1. MnTiV4O14 in R-3, (01-12) surface, on: cation: r2SCAN+U E_ad of H2O on a metal(loid) cation -1.18 eV, E_ad of NH3 on a metal(loid) cation -1.75 eV, E_ads(H2O) − E_ads(NH3) on a metal or metalloid ion 0.57 eV
2. (010)-oriented Cu2Ni2TeO6 surface in C2/m, monoclinic, on: cation: r2SCAN+U E_ad of H2O on a metal(loid) cation -1.00 eV, E_ad of NH3 on a metal(loid) cation -1.23 eV, E_ads(H2O) − E_ads(NH3) on a metal or metalloid ion 0.23 eV
3. Sr16Mn8O29 in P1, (1-10) surface: r2SCAN+U E_ad of H2O on a metal(loid) cation -1.41 eV, E_ad of CO on a metal(loid) cation -0.31 eV, E_ads(CO) − E_ads(H2O) on a metal or metalloid ion 1.10 eV
4. (103)-oriented Y2AlIrW2O12 surface in P2_1, monoclinic, on: cation: DFT-r2SCAN E_ad of H2O on a metal(loid) cation -1.72 eV, E_ad of NH3 on a metal(loid) cation -2.20 eV, E_ads(H2O) − E_ads(NH3) on a metal or metalloid ion 0.48 eV
5. Ba3CdRu2O9 in P63/mmc, (0001) surface, on: cation: DFT-r2SCAN E_ad of H2O on a metal(loid) cation -0.77 eV, E_ad of NH3 on a metal(loid) cation -0.66 eV, E_ads(H2O) − E_ads(NH3) on a metal or metalloid ion -0.12 eV
6. (010)-oriented M'-GdTaO4 surface: DFT-r2SCAN E_ad of H2O on a metal(loid) cation -0.98 eV, E_ad of NH3 on a metal(loid) cation -1.01 eV, E_ads(H2O) − E_ads(NH3) on a metal or metalloid ion 0.03 eV
7. (100)-oriented CrV3O9 surface in C2/c, monoclinic: DFT-r2SCAN E_ad of H2O on a metal(loid) cation -1.44 eV, E_ad of NH3 on a metal(loid) cation -1.76 eV
8. (10-12)-oriented MnAs2O6 surface in P-31m, trigonal, on: cation: r2SCAN+U E_ad of H2O on a metal(loid) cation -1.06 eV, E_ad of NH3 on a metal(loid) cation -1.32 eV, E_ads(H2O) − E_ads(NH3) on a metal or metalloid ion 0.25 eV
9. (110)-oriented CoGa5O9 surface in P-1, triclinic: DFT-r2SCAN E_ad of H2O on a metal(loid) cation -1.14 eV, E_ad of NH3 on a metal(loid) cation -1.70 eV, E_ads(H2O) − E_ads(NH3) on a metal or metalloid ion 0.56 eV
10. (100)-oriented Mn5O8 surface in C2/m, monoclinic, on: cation: r2SCAN+U E_ad of H2O on a metal(loid) cation -0.95 eV, E_ad of NH3 on a metal(loid) cation -1.01 eV, E_ads(H2O) − E_ads(NH3) on a metal or metalloid ion 0.06 eV
11. SrMo2O7 in P-1, (001) surface, on: cation: DFT-r2SCAN E_ad of H2O on a metal(loid) cation -1.15 eV, E_ad of NH3 on a metal(loid) cation -1.51 eV, E_ads(H2O) − E_ads(NH3) on a metal or metalloid ion 0.36 eV
12. (001)-oriented Ba4Pb2CuTi4TaNb2O22 surface in P4/mmm, tetragonal, on: cation: DFT-r2SCAN E_ad of H2O on a metal(loid) cation -0.91 eV, E_ad of NH3 on a metal(loid) cation -1.17 eV, E_ads(H2O) − E_ads(NH3) on a metal or metalloid ion 0.26 eV
13. (0001)-oriented CoTiO3 surface in R-3, rhombohedral, on: cation: r2SCAN+U E_ad of H2O on a metal(loid) cation -0.94 eV, E_ad of NH3 on a metal(loid) cation -1.15 eV, E_ads(H2O) − E_ads(NH3) on a metal or metalloid ion 0.21 eV
14. (010)-oriented PtHf7V8W4O48 surface in P1, triclinic, on: cation: DFT-r2SCAN E_ad of H2O on a metal(loid) cation -1.74 eV, E_ad of NH3 on a metal(loid) cation -2.60 eV, E_ads(H2O) − E_ads(NH3) on a metal or metalloid ion 0.85 eV
15. (11-4)-oriented CuFeMo2O8 surface in C2/c, monoclinic, on: cation: r2SCAN+U E_ad of H2O on a metal(loid) cation -1.03 eV, E_ad of NH3 on a metal(loid) cation -1.31 eV, E_ads(H2O) − E_ads(NH3) on a metal or metalloid ion 0.28 eV
16. (10-1)-oriented AgVMoTeO8 surface in P-1, triclinic, on: cation: DFT-r2SCAN E_ad of H2O on a metal(loid) cation -0.70 eV, E_ad of NH3 on a metal(loid) cation -1.02 eV, E_ads(H2O) − E_ads(NH3) on a metal or metalloid ion 0.32 eV
17. (100)-oriented Cu2Fe2Mo3O12 surface in Pbcn, orthorhombic, on: cation: r2SCAN+U E_ad of H2O on a metal(loid) cation -0.66 eV, E_ad of NH3 on a metal(loid) cation -0.89 eV, E_ads(H2O) − E_ads(NH3) on a metal or metalloid ion 0.23 eV
18. HgV2O6 in C2/m, (201) surface, on: cation: r2SCAN+U E_ad of H2O on a metal(loid) cation -0.43 eV, E_ad of NH3 on a metal(loid) cation -0.73 eV, E_ads(H2O) − E_ads(NH3) on a metal or metalloid ion 0.29 eV
19. (100)-oriented TaWO5 surface in C2/c, monoclinic: r2SCAN+U E_ad of H2O on a metal(loid) cation -1.13 eV, E_ad of CO on a metal(loid) cation -0.51 eV, E_ads(CO) − E_ads(H2O) on a metal or metalloid ion 0.62 eV
20. (10-1)-oriented CuV2O6 surface in C2/c, monoclinic, on: cation: r2SCAN+U E_ad of H2O on a metal(loid) cation -1.06 eV, E_ad of NH3 on a metal(loid) cation -1.56 eV, E_ads(H2O) − E_ads(NH3) on a metal or metalloid ion 0.49 eV
21. (11-20)-oriented Li2ZnMo2O8 surface in R3, rhombohedral, on: cation: DFT-r2SCAN E_ad of H2O on a metal(loid) cation -1.55 eV, E_ad of NH3 on a metal(loid) cation -1.94 eV, E_ads(H2O) − E_ads(NH3) on a metal or metalloid ion 0.39 eV
22. (001)-oriented Ti3SnNb2O13 surface in P2/m, monoclinic, on: cation: r2SCAN+U E_ad of H2O on a metal(loid) cation -0.69 eV, E_ads(H2O) − E_ads(NH3) on a metal or metalloid ion 0.30 eV
23. GaO in Pbca, (001) surface, on: cation: DFT-r2SCAN E_ad of H2O on a metal(loid) cation -1.48 eV, E_ad of NH3 on a metal(loid) cation -1.72 eV, E_ads(H2O) − E_ads(NH3) on a metal or metalloid ion 0.24 eV
24. CoGa(BO3)2 in R-3, (10-14) surface, on: cation: DFT-r2SCAN E_ad of H2O on a metal(loid) cation -1.61 eV, E_ad of NH3 on a metal(loid) cation -2.14 eV, E_ads(H2O) − E_ads(NH3) on a metal or metalloid ion 0.53 eV
25. (10-1)-oriented Sr6PtTi5O18 surface in C2/m, monoclinic, on: cation: DFT-r2SCAN (remark: with the H2O split) E_ad of H2O on a metal(loid) cation -1.57 eV
26. (010)-oriented V2Mo3O12 surface in Pca2_1, orthorhombic, on: cation: r2SCAN+U E_ad of H2O on a metal(loid) cation -1.12 eV, E_ad of NH3 on a metal(loid) cation -1.62 eV, E_ads(H2O) − E_ads(NH3) on a metal or metalloid ion 0.50 eV
27. (10-11)-oriented Ba3Pt2TiO9 surface in P6_3/mmc, hexagonal, on: cation: DFT-r2SCAN (remark: with the H2O split) E_ad of H2O on a metal(loid) cation -2.24 eV
28. DyVO4 in I41/amd, (100) surface, on: cation: DFT-r2SCAN E_ad of H2O on a metal(loid) cation -0.90 eV, E_ad of NH3 on a metal(loid) cation -1.00 eV, E_ads(H2O) − E_ads(NH3) on a metal or metalloid ion 0.11 eV
29. (001)-oriented ZnFe2(SeO4)4 surface in P-1, triclinic, on: cation: r2SCAN+U E_ad of H2O on a metal(loid) cation -1.03 eV, E_ad of NH3 on a metal(loid) cation -1.46 eV, E_ads(H2O) − E_ads(NH3) on a metal or metalloid ion 0.43 eV
30. (001)-oriented HgMnTe3O12 surface in P2_1/c, monoclinic: r2SCAN+U E_ad of H2O on a metal(loid) cation -1.27 eV, E_ad of NH3 on a metal(loid) cation -1.90 eV, E_ads(H2O) − E_ads(NH3) on a metal or metalloid ion 0.63 eV
31. (10-14)-oriented CoBO3 surface in R-3c, rhombohedral, on: cation: DFT-r2SCAN E_ad of H2O on a metal(loid) cation -1.57 eV, E_ad of NH3 on a metal(loid) cation -2.10 eV, E_ads(H2O) − E_ads(NH3) on a metal or metalloid ion 0.52 eV
32. (01-18)-oriented CaMn(BO3)2 surface in R-3c, rhombohedral: DFT-r2SCAN E_ad of H2O on a metal(loid) cation -1.24 eV, E_ad of NH3 on a metal(loid) cation -1.62 eV, E_ads(H2O) − E_ads(NH3) on a metal or metalloid ion 0.38 eV